Task: estimate the r2SCAN+rVV10 result for the reaction H2O(g) → OH* + H* (dissociative adsorption; OH goes to the In atom and H to the Sb atom) at two bonded surface atoms (bare In and bare Sb) on clean (110) surface of InSb (slab model with a 1.80 nm² lateral cell).
Answer: Bader charge of reacting Sb (TS) -0.23 e, Bader charge of reacting In (TS) 0.85 e, Bader charge of reacting O (TS) -1.16 e and Bader charge of reacting H (TS) -0.03 e

Q: What does r2SCAN+rVV10 give for SiMe3(OH) adsorbed on bare monoclinic ZrO2(-111) (coverage 0.75 per nm², intact) (remark: not checked against measurements; at best metastable, as a reacted form is lower in r2SCAN+rVV10)?
A: The adsorption energy, negative when adsorption is favourable is -1.73 eV.

Q: What does LC-ωPBE-D3(BJ)/SMD//B3LYP-D4 give for Hf–O bond cleavage in the hafnium silicate cluster model Hf(OSiH3)2(OH)–OSiH3 by aqueous H2O2 with the reagent's O–O bond left intact (pathway with the entering group first bound to the metal, at 1 M etchant with 3 more explicit waters) (remark: this method missed its lab check; includes the metal's uptake of water; the metal may hold too few waters; forms with a further bridge, which can be much lower, were left out)?
A: The relative Gibbs energy of the post-reaction complex (25 °C, separated reactants as zero) is -19.1 kJ mol⁻¹.

Q: What does LDA give for strontium-doped Hf0.25Zr0.75O2 in the polar Pca2_1 phase, Sr on 6.25% of cation sites with compensating V_O on 3.12% of O sites (zero stress, one Zr23Hf7Sr2O62 special quasirandom structure (SQS))?
A: The εr^S (static, mean) is 24.1, the εaa(0) at fixed strain, a being the long axis is 21.2, the constant-strain static dielectric constant, b-axis component is 24.6 and the εc at fixed strain (static, polar axis) is 26.6.

Task: estimate the LAK ΔSCF on r2SCAN geometries result for an In atom (neighbours O at 2.10, 2.16, 2.17, 2.19 and 2.63 Å; H at 1.77 Å; nearest metal Zn at 3.24 Å; 1.77 Å from the defect) at interstitial H (charge -1; as H on metal; nearest metals In at 1.8 Å, Zn at 1.9 Å, In at 2.8 Å, Zn at 2.9 Å and In at 2.9 Å) in amorphous In-Zn-O with In:Zn = 5:1 (remark: not checked against measurements; a learned potential made the glass; usually not the lowest form at this charge; without the cell's charged background, about 0.2 eV higher per unit of positive charge).
Answer: ΔEB(In 3d) with respect to the pristine-film In average -0.37 eV

Q: What does ωB97M-V/C-PCM//B3LYP-D4 with no outer waters give for the aqueous equilibrium [TeO(C2H3O2)(OH)4]⁻ + C2H4O2 ⇌ [TeO(C2H3O2)2(OH)3]⁻ + H2O (ligand, in any protonation state: acetate) (remark: not checked against measurements, and ωB97M-V/SMD's mean absolute error on binding constants is 9.3 log units)?
A: The decimal logarithm of the equilibrium constant K at 25 °C is -2.9.

Task: estimate the DD-r2SCAN result for the Be_Ga–V_O pair in monoclinic Ga2O3 (most favourable atomic arrangement for each defect charge) (remark: its two charges lie on unlike sites or axes; not checked against measurements).
Answer: (−/+) charge transition level above the VBM 4.32 eV, pressure coefficient of the (+1/-1) transition level relative to the valence band maximum 7 meV/GPa and pressure derivative of the (+1/-1) level depth below the conduction-band minimum 38 meV/GPa

Task: estimate the harmonic transition-state theory on r2SCAN+rVV10//rev-vdW-DF2 result for the reaction AlH(N(CH3)3)* → AlH* + N(CH3)3* on Al/Cu-terminated θ-CuAl2(101) (remark: the same calculation in rev-vdW-DF2 missed its lab check on barriers).
Answer: log10 of the forward rate coefficient in s⁻¹ at 200 °C 4.4, log10 of the forward rate coefficient in s⁻¹ at 300 °C 6.1, log10 of the forward rate coefficient in s⁻¹ at 400 °C 7.2 and log10 of the reverse rate coefficient in s⁻¹ per surface site at 300 °C, for unit coverages of the reacting species 6.5